Computed values

rev-vdW-DF2 predicts that ScCp2Cl adsorbed on Al/Sc-terminated Al3Sc(111) precovered with 15.3 Al per nm² (periodic surface cell of 2.03 square nanometres) (remark: this method missed its lab check on clean surfaces; the surface itself rearranges; the layer rearranges into a higher form than its reference, and a lower one may exist; it binds differently on the clean surface) has an adsorption energy penalty vs. the clean surface (positive = weaker binding) of -0.29 eV.

r²SCAN ΔSCF on r²SCAN+rVV10 geometries gives a C atom (in a molecule with no bond to the surface; bonded to 3 F and C; one of 2 alike) of intact adsorbed hexafluoroacetylacetone (enol) on amorphous Si$_3$N$_4$ (NH$_2$: 4.3 nm⁻², NH: 4.3 nm⁻²) (coverage = 0.86/nm2) (remark: not checked against measurements; one small patch, and a learned potential made the glass; the surface is metastable, as it has a lower form; at best metastable, as a reacted form is lower) an initial-state part of the C 1s shift (relative to C bonded to 3 F and C in gaseous Hhfac, a mean over 2 such atoms) of -0.57 eV.

optB88-vdW//rev-vdW-DF2 predicts that the reaction 13/3 ScSi(s) + ScCp2Cl(g) → 1/3 ScCl3(s) + 5 ScH2(s) + 13/3 SiC(s) + 17/3 C(s) (remark: this method missed its lab check, putting depositions too far uphill) has a reaction energy without zero-point or thermal corrections of -6.46 eV, a Δ$_r$G at 200 °C, p$_i$ = 1 bar for every gas of -5.58 eV, a Δ$_r$G at 300 °C, p$_i$ = 1 bar for every gas of -5.22 eV and a Δ$_r$G at 400 °C, p$_i$ = 1 bar for every gas of -4.85 eV.

HSE06 predicts that Ga on Hf's site next to Si on Hf's site in HfZrO4 (space group Pc) (polar orthorhombic phase, Hf and Zr in alternate (001) planes, charge 0, spin 1/2, about C1 symmetry, nucleus: Ga with 4 O at 1.89 to 1.96 Å, part of the defect, 2.89 Å from the atom with the most spin) (remark: a lower, rearranged state exists; the isotropic part lacks core polarization) has a gallium-69 hyperfine parameter along the principal axis of weakest coupling of -5.79 MHz, an intermediate-magnitude principal value of the ⁶⁹Ga hyperfine tensor of -7.02 MHz and a ⁶⁹Ga A-tensor eigenvalue of largest magnitude of -7.17 MHz.